Simulation summary

With r²SCAN+rVV10, we obtain for the strontium rhodium arsenide Sr₂RhAs [Amm2] a rhodium electric field gradient (V_zz) of -15.8 ×10²¹ V/m², an EFG asymmetry parameter η at the Rh site of 0.03, an arsenic electric field gradient (V_zz) of -3.43 ×10²¹ V/m², an EFG asymmetry parameter η at the As site of 0.57, an As quadrupolar coupling constant C_Q (absolute value) of 25.8 MHz and a highest pure quadrupole resonance frequency of arsenic of 13.6 MHz.